Simulation summary

When the gas-phase dissociation BF3(thf) → BF2(thf) + F (thf: tetrahydrofuran) is calculated with B2GP-PLYP-D3(BJ)//ωB97X-D3(BJ) (remark: not checked against measurements), the bond dissociation energy (BDE) at 0 K is 7.40 eV.
When a cluster of 3 Cu atoms on a WSe<sub>2</sub> monolayer (unreacted with the surface) is calculated with GGA-PBEsol (remark: the same calculation in r2SCAN+rVV10 missed its lab check), the energy of the heaped or upright form less the flat-lying form is -0.35 eV.
When reacted CF4 (split into CF2 (on Ta) and 2 × F (on Ta)) on bare cubic TaN(100), distorted (coverage 0.65 per nm²) is calculated with r2SCAN on r2SCAN+rVV10 geometries (remark: the thin slab distorts; the surface is metastable, as it has a lower form; other products may be lower), the Φ_(surface+adsorbate) is 4.00 eV.
We ran r²SCAN on a nearest-neighbor Ti<sub>Si</sub>–H<sub>i</sub> pair in β-Si<sub>3</sub>N<sub>4</sub> (charge -1, Cs symmetry, local vibrational mode: the 3rd highest of 8) and found that its harmonic vibrational frequency is 1378 1/cm and its harmonic wavenumber after ¹⁴N → ¹⁵N isotope substitution at an N site 2.12 Å from the defect H atom is 1376 1/cm.
We ran LAK on r2SCAN geometries on a Ga atom (bonded to 5 O; 2.72 Å from the defect) at an O vacancy (charge 0; the missing O was bonded to 1 Ga and 3 Zn; nearest metals Zn at 1.5 Å, Zn at 1.6 Å, Zn at 1.6 Å, Ga at 2.7 Å and In at 3.5 Å) in amorphous In-Ga-Zn oxide (In:Ga:Zn = 1:2:1) (remark: such values missed their lab check; a learned potential made the glass) and found that its NQCC C_Q for Ga-71 is 25.3 MHz.
We ran r2SCAN+rVV10 on In+Ta co-substituted Hf<sub>0.5</sub>Zr<sub>0.5</sub>O<sub>2</sub> with the tetragonal P42/nmc structure (cation-site fractions: 6.25% In, 6.25% Ta) (cell and ions relaxed to zero stress, single Hf<sub>14</sub>Zr<sub>14</sub>In<sub>2</sub>Ta<sub>2</sub>O<sub>64</sub> SQS cell) and found that its average Born effective charge of In is 3.61 e, its average Born effective charge of Hf is 5.31 e, its average Born effective charge of Zr is 5.39 e, its average Born effective charge of Ta is 6.27 e and its average Born effective charge of O is -2.65 e.
When an intermediate of the gas-phase ligand exchange MoO2Br2 + Al(N(CH3)2)3 → MoO2(N(CH3)2)Br + Al(N(CH3)2)2Br (singlet, with both the reactant and the product bonds) is calculated with ωB97X-D3(BJ), the entropy relative to the separated reactants at 298 K and 1 bar is -190.6 J/(mol K) and the total Hirshfeld charge of the reactant 1 fragment is -0.06 e.
We ran r2SCAN+rVV10//rev-vdW-DF2 on the dissociation of adsorbed CFO into adsorbed CO and F on Rh(211) (remark: the same calculation in rev-vdW-DF2 missed its lab check; the saddle is mainly another motion than the bond's breaking; the slab's lower magnetic state isn't used) and found that its barrier height from the adsorbed reactant to the transition state is 0.43 eV.
When V_Os on OsAl(100) (CsCl prototype, Al termination) (bulk-terminated, minimum-surface-energy termination) is calculated with GGA-PBEsol (remark: the same calculation in r2SCAN missed its lab check on pure metals' adatoms), the activation energy for migration is 2.63 eV and the total activation energy of diffusion (E<sub>form</sub> + E<sub>mig</sub>), stoichiometric crystal at 300 °C is 3.64 eV.
When V_O+NH near the interface of amorphous HfO<sub>2</sub> on amorphous In<sub>2</sub>O<sub>3</sub> (distance from interface 1 into the amorphous HfO<sub>2</sub>: 0.0 Å) is calculated with HISS (remark: one site in one model; a lower structure may be missing; the passivant doesn't stay bonded at the defect; includes a wider rearrangement of the stack; its depth differs with its charge; not checked against measurements), the defect passivation energy versus isolated N<sub>2</sub> and H<sub>2</sub> molecules, negative if exothermic, E<sub>F</sub> at mid-gap of amorphous In<sub>2</sub>O<sub>3</sub> is 0.17 eV and the passivation energy by reaction with NH<sub>3</sub> and release of H<sub>2</sub>, negative if exothermic, Fermi level at midgap of amorphous In<sub>2</sub>O<sub>3</sub> is 1.40 eV.
We ran ωB97M-V/SMD//B3LYP-D4 with no outer waters on [Cr(H<sub>3</sub>SiO<sub>4</sub>)(H<sub>2</sub>O)<sub>5</sub>]2+ (solvent: water) (octahedral, quartet, ligand bound by 1 O, protonated at O ×3; ligand, in any protonation state: silicate) and found that its IAO charge on Cr is 1.58 e, its total IAO charge on coordinated H<sub>3</sub>SiO<sub>4</sub> is -0.48 e, its IAO group charge averaged over the water ligands is 0.18 e, its partial charge on the most positive H atom from intrinsic atomic orbital analysis is 0.449 e and its integrated spin density on Cr is 2.90.
When a C atom (bonded to H, O and 2 C; one of 4 alike) of intact adsorbed Hf(OiPr)4 on α-cristobalite SiO2(101) with 4.9 single silanols per nm² (coverage 0.61 per nm²) is calculated with r2SCAN on r2SCAN+rVV10 geometries (remark: at best metastable, as a reacted form is lower), the ground-state Bader charge of C is 0.62 e, the Bader charge on C in the core-hole state, including the charge of the hole is -0.54 e, the gain in QTAIM electron population of the adsorbate due to the core hole (exaggerates the charge transfer) is 0.06 and the spread of initial-state C 1s binding-energy shifts over like sites (maximum minus minimum) is 0.10 eV.
We ran r2SCAN + T-matrix on Y on Si's site in 3C-SiC in F-43m (charge -1) (remark: not checked against measurements; the defect's scattering is probably a little low; a weak resonance can come from the cell's size) and found that its resonance frequency for phonon scattering is 4.2 THz.
We ran CCSD(T)//ωB97X-D3(BJ) on the gas-phase reaction NH3 + SiH(NH2)3 → H2 + Si(NH2)4 (second reactant: a molecular model of a hydride on nitride; surface modeled: silicon nitride) (remark: not checked against measurements) and found that its ΔH<sub>r</sub>(T = 298 K) is -63.7 kJ mol⁻¹.
We ran r²SCAN on an In atom (neighbours O at 2.08, 2.13, 2.13 and 2.27 Å; H at 1.84 Å; nearest metal In at 3.31 Å; 1.84 Å from the defect) at an O vacancy holding one H (charge +1; as H on metal; the missing O was bonded to 4 In; nearest metals In at 2.1 Å, In at 2.2 Å, In at 2.3 Å, In at 2.6 Å and In at 3.5 Å) in amorphous In-Ga-Zn oxide (In:Ga:Zn = 10:1:1) (remark: not checked against measurements; a learned potential made the glass; without the cell's charged background, about 0.2 eV higher per unit of positive charge; with the core hole its sign may differ) and found that its ΔE<sub>B</sub>(In 1s, initial state) with respect to the pristine-film In average is 0.50 eV and its In 1s BE shift (initial state only, same atom, defective minus pristine) is 0.13 eV.
When a vacuum-separated ZrO<sub>2</sub> (001) slab containing 6 cation planes and constructed from the non-centrosymmetric orthorhombic structure (space group Pca2_1) (polar axis [001], 3 H<sub>2</sub>O added to each side of the 27 Å² surface cell, positive and negative refer to the as-cut polarization) is calculated with r2SCAN+rVV10 (remark: not checked against measurements), the E(parent bulk) − E(monoclinic P21/c bulk) is 34.8 meV per cation.